compound; space group; case; theory; result
Co; Fm-3m; solute Si on the (111) surface, unreconstructed, with the B step (close-packed, with a triangular microfacet), on the vicinal (332) surface with terraces 11.3 Å wide, one Si per 7.3 Å of step, with Si in place of a top-layer Co atom in the terrace's middle; RPBE on rescaled PBEsol geometries; μ(Si) 0.1 μB
zirconium diboride (ZrB2); P6/mmm; single additional Si atom, in a B site, the original B pushed off it; DFT (r2SCAN); "μ(Si) 0 μB; V_rel 21.4 Å^3; minimum Si-B distance 2.02 Å; minimum Si-Zr distance 2.62 Å"